Simulation summary

When the recoil ejection of SiCl from the surface of 2×1-reconstructed Si0.5Ge0.5(100) with one H on each dimer atom, modified by H-to-Cl replacement at 3.3 per nm² (recoil: 8.046 eV to whole SiCl, direction: outward normal, Si-Ge bonds to surface: 3, depth of group's Si below highest atom: 1.93 Å, cell: 1.22 nm², temperature: 0 K, one trajectory) is calculated with r2SCAN molecular dynamics, the greatest force pulling the SiCl back is 4.17 eV/Å, the rise of the SiCl at the greatest force is 1.08 Å, the angle of its flight from the normal (as the SiCl comes clear) is 49 degrees, the kinetic energy of its lateral motion (as the SiCl comes clear) is 0.45 eV, the kinetic energy of its rotation and vibration (as the SiCl comes clear) is 0.22 eV and the kinetic energy of the slab (as the SiCl comes clear) is 0.64 eV.